Simulation summary

## strontium pyrotantalate (Sr2Ta2O7) (Cmc2_1)
r²SCAN+rVV10 results
net magnetic moment μ: 0.00 μ_B/atom

## NaSmTe2 (R-3m)
r²SCAN+rVV10 results
remark: 4f moments left out
net magnetic moment μ: 0.00 μ_B/atom

## Si2Te (Cmcm)
r²SCAN results
net magnetic moment μ: 0.00 μ_B/atom

## rock salt cadmium oxide
r²SCAN+rVV10 results
net magnetic moment μ: 0.00 μ_B/atom

## In4Sb2S9 (P2_1/m)
HSE06+D3 results
net magnetic moment μ: 0.00 μ_B/atom

## Sc5N4 (R-3m)
PBEsol results
net magnetic moment μ: 0.00 μ_B/atom

## Na2TiGeO5 (P4/nmm)
HSE06 results
net magnetic moment μ: 0.00 μ_B/atom

## Hf2Te3 (R-3)
r²SCAN+rVV10 results
net magnetic moment μ: 0.00 μ_B/atom

## BiAsSe3 (Pnma)
r²SCAN+D4 results
net magnetic moment μ: 0.00 μ_B/atom

## HfTi2P (Cmcm)
r²SCAN results
net magnetic moment μ: 0.00 μ_B/atom

## L11 PdAg (R-3m)
r²SCAN+rVV10 results
net magnetic moment μ: 0.00 μ_B/atom

## Fe2Co5Ni5 (C2/m)
r²SCAN results
net magnetic moment μ: 1.53 μ_B/atom

## AgTa2Te4 (C2/m)
r²SCAN results
net magnetic moment μ: 0.00 μ_B/atom

## Li2Ag5Cd5 (P3m1)
r²SCAN+rVV10 results
net magnetic moment μ: 0.00 μ_B/atom

## Bi16CrTi15O56 (P-1)
r²SCAN results
remark: the magnetic order is undecided
net magnetic moment μ: 0.02 μ_B/atom

## HfIn31Sb32 (P-43m)
r²SCAN+rVV10 results
remark: the magnetic order is undecided
net magnetic moment μ: 0.01 μ_B/atom

## La2Pt3GaSi4 (P-4m2)
r²SCAN results
net magnetic moment μ: 0.00 μ_B/atom

## LaBiOSe2 (P4/nmm)
optB86b-vdW results
net magnetic moment μ: 0.00 μ_B/atom

## MoGeSi (P4/nmm)
r²SCAN results
net magnetic moment μ: 0.00 μ_B/atom

## Cu3In3O8 (C2/m)
r²SCAN results
net magnetic moment μ: 0.00 μ_B/atom

## Li2Ba2HfS5 (C2/m)
r²SCAN results
net magnetic moment μ: 0.00 μ_B/atom

## LaRuGa2 (Pnma)
r²SCAN results
net magnetic moment μ: 0.00 μ_B/atom

## Mn3Au11 (C2/m)
r²SCAN results
net magnetic moment μ: 0.00 μ_B/atom

## Ca7Ge3O2 (Cmmm)
r²SCAN results
net magnetic moment μ: 0.00 μ_B/atom

## CaAl2As2 (R-3m)
r²SCAN results
net magnetic moment μ: 0.00 μ_B/atom

## Ba4PtTi3O12 (R-3m)
PBEsol results
net magnetic moment μ: 0.00 μ_B/atom

## CuIn3Al8Sb12 (P1)
r²SCAN+rVV10 results
net magnetic moment μ: 0.00 μ_B/atom

## Be8PbSn7As12P4 (P1)
r²SCANh results
net magnetic moment μ: 0.00 μ_B/atom

## strontium scandate (SrSc2O4) (Pnma)
PBEsol results
net magnetic moment μ: 0.00 μ_B/atom

## Mg3In5 (I4/mmm)
r²SCAN+rVV10 results
net magnetic moment μ: 0.00 μ_B/atom

## SrNbO4 (P-1)
r²SCAN+rVV10 results
net magnetic moment μ: 0.00 μ_B/atom

## MnRh6In5 (Cmmm)
r²SCAN results
remark: the magnetic order is undecided
net magnetic moment μ: 0.00 μ_B/atom